Simulation summary

DFT-r2SCAN gives an In atom (with a share of the trapped electrons; neighbours O at 2.09, 2.16, 2.23 and 2.49 Å; nearest metal In at 2.75 Å; 3.03 Å from the defect) at interstitial H (charge -1; as a hydroxyl; nearest metals Zn at 2.3 Å, Zn at 2.4 Å, In at 3.0 Å, Ga at 3.0 Å and In at 3.0 Å) in amorphous InGaZnO4 quenched at 270 K/ps (remark: such values missed their lab check, which had only other elements; a learned potential made the glass; metals trap two of the electrons, and in HSE06 such forms are almost never as stable as charge +1) a quadrupole coupling constant C_Q of ¹¹⁵In of -275 MHz and an electric-field-gradient (EFG) asymmetry η of 0.25. G0W0@ωB97X-D3(BJ)//ωB97X-D3(BJ) predicts that gaseous Co(iPr-amd) (name: (N,N'-diisopropylacetamidinato)cobalt) (remark: not checked against measurements) has a binding energy of occupied level 1, counted from the highest, with levels of like energy grouped of 6.0 eV, a binding energy of occupied level 2, counted from the highest, with levels of like energy grouped of 6.3 eV, a binding energy of occupied level 3, counted from the highest, with levels of like energy grouped of 6.8 eV, a binding energy of occupied level 4, counted from the highest, with levels of like energy grouped of 7.0 eV, a binding energy of occupied level 5, counted from the highest, with levels of like energy grouped of 7.2 eV and a binding energy of occupied level 6, counted from the highest, with levels of like energy grouped of 7.3 eV. r2SCAN+rVV10 predicts that a shorted BaTiO3-based FeCAP (P4mm phase, (001) orientation) with Pt(001) electrodes (17 cation planes thick, ending in BaO, fcc Pt strained to fit the film, abrupt single-domain model, with La in place of all the outermost cations at its top interface, polarized away from the top interface, reached by spontaneous reversal from the opposite polarity, planes counted from the interface that the polarization points away from) (remark: not checked against measurements) has a layer-averaged cation Bader charge (cation layer 7) of 1.56 e, a layer-averaged cation Bader charge (cation layer 8) of 2.29 e, a layer-averaged cation Bader charge (cation layer 9) of 1.56 e, a layer-averaged cation Bader charge (cation layer 10) of 2.29 e, a layer-averaged cation Bader charge (cation layer 11) of 1.56 e and a layer-averaged cation Bader charge (cation layer 12) of 2.28 e. PBEsol ΔSCF on r2SCAN+rVV10 geometries gives a surface Ga atom (bonded to 3 O, and to F of the adsorbate; 0.1 Å below the adsorbate-free surface's top heavy atom; Ga-O 1.80 to 1.88 Å, Ga-adsorbate F 1.89 Å) beside reacted HF (split into F (on Ga) and H (on O)) on bare β-Ga2O3(010) (coverage 0.73 per nm²) (remark: its lab check passed, but had no case like this; the surface is metastable, as it has a lower form; other products may be lower) a Ga 2p3/2 core-level shift with respect to the substrate line of 1.04 eV. r2SCAN+rVV10 gives one triplet O2 molecule in silicon-rich hydrogenated amorphous silicon nitride (SiN:H) with 13% H (modelled as Si52N56H16) (at one cell's lowest site, centred 2.57 Å from the nearest atom of the undisturbed glass, closest contact O to H 2.53 Å, at rest) (remark: the glass is a bond-switching model; the search can miss sites where the gas takes an electron or reacts) a rigid-host harmonic ω_max of the guest of 1590 cm^-1, a 2nd highest harmonic eigenfrequency of the guest with the glass immobilised of 140 cm^-1, a 3rd highest harmonic frequency from the guest-only partial Hessian of 100 cm^-1, a rigid-host harmonic frequency ω of guest mode 4 (in descending order of frequency) of 90 cm^-1, a rigid-host harmonic frequency ω of guest mode 5 (in descending order of frequency) of 80 cm^-1 and a rigid-host harmonic frequency ω of guest mode 6 (in descending order of frequency) of 50 cm^-1. PBEsol ΔSCF on r2SCAN+rVV10 geometries gives a Zr atom (bonded to 3 N, H and 5 C, and to O of the surface) of intact adsorbed ZrCp(NMe2)3 on clean m-ZrO2(-111) (coverage 0.75 per nm²) (remark: not checked against measurements; less sure for a transition metal in a compound) a shift in Zr 3d5/2 binding energy from Zr bonded to 3 N and 5 C in gas-phase ZrCp(NMe2)3 of 1.34 eV. optB88-vdW//rev-vdW-DF2 gives the reaction Ru(cymene)(chd)(g) + 5 CH3CH2OH(g) → Ru(s) + 5 CH3CHO(g) + 8 C2H4(g) (chd: 1,3-cyclohexadiene, cymene: p-cymene) (remark: this method missed its lab check, putting depositions too far uphill) an electronic contribution to the reaction energy of 6.89 eV, a Gibbs free energy of reaction at 200 °C and 1 bar partial pressure of each gas of 0.09 eV, a Gibbs free energy of reaction at 300 °C and 1 bar partial pressure of each gas of -1.13 eV and a Gibbs free energy of reaction at 400 °C and 1 bar partial pressure of each gas of -2.34 eV. RPBE//r2SCAN+rVV10 gives the etch step (*Ge)(*GeH)2GeH + Cl2(g) → (*Ge)(*GeH)GeHCl + *GeHCl (Cl2 breaking the Ge-Ge chain bond) on Ge(110), with one H on each top Ge atom (1.36 nm² cell) (remark: not checked against measurements) an E(product) − E(separated reactants) of -0.81 eV.